Calculated properties

* SiOCH, modeled as methylated amorphous SiO2 with 2.8 Si-CH3 and 1.4 OH per nm², reaction O-[C3H9Si]* + HfCl4 → O-HfCl3* + [C3H9Si]Cl at a full inhibitor layer of (dimethylamino)trimethylsilane (bound by SiMe3(NMe2) + H* → SiC3H9* + C2H7N; 0.7 per nm²), supercell area 1.45 nm², p_gas = 10 Pa: transition-state theory on optB88-vdW//r²SCAN+rVV10 (remark: not checked against measurements; one patch of a glass that a learned potential made; the slab may have a lower form; with estimated vibrations) log10 of the rate constant from the adsorbed state in s⁻¹ at 250 °C -0.3
* clean (0001) facet of Ru, reaction HfCp(NMe2)3 → C11H22HfN3* + H* (by C-H scission; HfCp(NMe2)3 = (cyclopentadienyl)tris(dimethylamido)hafnium) at a full inhibitor layer of butylphosphonic acid (bound by BuPO3H2 → PC4H10O3* + ½ H2; 5.7 per nm²), less one molecule per cell,, supercell area 1.57 nm², p_gas = 10 Pa: transition-state theory on rev-vdW-DF2//r²SCAN+rVV10 (remark: not checked against measurements; from a constrained structure, not a true saddle; the reference layer relaxed to a lower form; with estimated vibrations) log10 of the rate constant from the adsorbed state in s⁻¹ at 250 °C -41.5
* non-crystalline HfO2 with 6.7 surface OH groups per square nanometer, reaction O-[C6H11]* + HfCl4 → O-HfCl3* + [C6H11]Cl at a full inhibitor layer of 3-hexyne (bound by hexyne + H* → C6H11*; 2.5 per nm²), supercell area 1.19 nm², p_gas = 10 Pa: transition-state theory on HSE06-D3(BJ)//r²SCAN+rVV10 (remark: not checked against measurements; from a constrained structure, not a true saddle; one patch of a glass that a learned potential made; with estimated vibrations) log10 of the rate constant from the adsorbed state in s⁻¹ at 250 °C -9.7
* clean (110) facet of W, reaction [C2H3O2]* + Hf(NEtMe)4 → NEtMe* + [C2H3O2]Hf(NEtMe)3* (Hf(NEtMe)4 = tetrakis(ethylmethylamido)hafnium) at a full inhibitor layer of acetic acid (bound by AcOH → C2H3O2* + ½ H2; 7.4 per nm²), less one molecule per cell,, supercell area 1.48 nm², p_gas = 10 Pa: transition-state theory on rev-vdW-DF2//r²SCAN+rVV10 (remark: not checked against measurements; from a constrained structure, not a true saddle; with estimated vibrations) log10 of the rate constant from the adsorbed state in s⁻¹ at 250 °C -33.2